A neutral S vacancy (next to 1 Nb and 2 W) in NbW3S6Se2 (Imm2) (24-atom cell) was studied in r²SCAN+D3(BJ), where its D(E) averaged from about 0.4 eV below to about 0.4 eV above E_F equals 0.250 states/eV per atom.

Within PET-MAD-S 1.6 (machine-learned potential), corundum-type Ti2O3(11-20) (R-3c) (film thickness 7.6 Å) is found to have a specific surface energy of 1.5 J m⁻².

Cs2Po5(001) (C2/m) (film thickness 15.9 Å) was studied in HSEsol, where its electron affinity equals 3.1 eV.

A H_i^0 center in Ta2O5 (Cmcm) (in the oxygen-rich limit, using a cell of 42 atoms) was studied in DFT (LDA) (remark: doubtful: it includes the strain energy of another functional's geometry), where its ΔE_f equals -0.3 eV.

A Cd_Sn center in SnTi3 (Pm-3n) (1 out of 8) was studied in DFT-PBEsol, where its D(E) averaged from about 0.4 eV below to about 0.4 eV above E_F equals 1.465 states/eV per atom.

The (101) surface of U2N2Te (I4/mmm) (11.0 Å film) was studied in PBEsol+D3(BJ)-ATM, where its total magnetic moment per atom equals 0.8 μB/atom.

Zn2HgS2Se (R3m) was studied in DFT (r2SCAN), where its cell parameter a equals 3.954 Å and its lattice parameter c equals 29.97 Å.

Within DFT-PBEsol, Ni3Mo2Mg (P4/mmm) is found to have a D(E) averaged from about 0.4 eV below to about 0.4 eV above E_F of 0.787 states/eV per atom.